Calculated properties

r²SCAN run on Ti5VC4 (space group C2/m, no. 12), Zn at an interstitial site (remark: with a doubt in its output) finished: E_b of one added Zn atom = -2.77 eV
r2SCAN+rVV10 run on CuGa5Se8 (space group P-42m), (001) surface finished: E_vac − E_VBM = 5.51 eV
HSE06 run on HfTi2O6 (space group C2/m, no. 12) finished: computed minimum direct energy gap = 4.90 eV
r²SCAN run on Zr2TiN3 (space group P-3m1), (10-13) surface finished: electron work function = 2.51 eV
r2SCAN+U run on TiV2O4 (space group Fd-3m, no. 227), (310) surface plane finished: NH3 adsorption energy at a metal or metalloid cation site = -1.44 eV
r²SCAN run on Heusler Ni2MnGe (space group Fm-3m) finished: maximum local magnetic moment = 3.68 μB, saturation magnetization = 1.06 T, abs((N_↑ − N_↓)/(N_↑ + N_↓)) at E_F = 21 %, energy of the lowest non-ferromagnetic order relative to the ferromagnetic state = 83 meV per magnetic atom
HSE06 run on BiScO4 (space group I41md, no. 109) finished: total magnetic moment per atom = 0.00 μB per atom
r²SCAN run on Mg4In (space group P21/m, no. 11), (010) surface plane (remark: on (010), next to Mg) finished: kinetic barrier to dissociative adsorption of NH3 gas with the r2SCAN meta-GGA = 0.82 eV, E_a(NH3* dissociation, r2SCAN) = 1.50 eV, DFT-r2SCAN transition-state energy for bond cleavage in NH3 = 0.825 eV, adsorption energy ΔE_ads of NH3 dissociated into neighboring fragments, calculated with r2SCAN = -0.97 eV